First-principles data

When AlGa4N2As3 (R3m) is calculated with r2SCAN+D4, the mean atomic volume is 17.5 Å³ per atom.
When Ag2SrS2 (I4_1/amd) is calculated with GGA-PBEsol, the formation energy from the elements is -0.90 eV/atom.
We ran GGA-PBEsol on CuCo3Ti8 (C222) and found that its average DOS within approximately ±0.4 eV of the Fermi level is 1.447 states/eV per atom.
When Cu2Pd6B (Fm-3m) is calculated with HSEsol, the computed E_gap is 0.00 eV.
We ran HSEsol on Re (P63/mmc) and found that its average DOS within approximately ±0.2 eV of the Fermi level is 0.529 states/eV per atom and its Fermi-surface average of vF is 6.985 10⁵ m/s.
We ran r²SCAN on Hg2SSe (R3m) (R3m order with 25% unlike pairs) and found that its mean atomic volume is 27.9 Å³ per atom.
We ran GGA-PBEsol on Al12Pt3Co (P4/mmm) and found that its density is 6.963 g cm⁻³, its avg. NN distance rNN is 2.701 Å, its unit cell dimension a is 3.864 Å, its c lattice constant is 15.46 Å and its average nearest-neighbor distance at the 12-coordinate Al site is 2.733 Å.
We ran GGA-PBEsol on Ni3Co5Pt2 (P3m1) and found that its magnetization M is 1.13 Bohr magnetons per atom.